Computed values

[r2SCAN+rVV10] zinc blende ZnO with Na on 25% of the cation sites and Sc on 25% of the cation sites, stress-free, one quasi-random Zn24Na12Sc12O48 cell (remark: not checked against measurements): energy relative to the rock salt phase = 250.2 meV per formula unit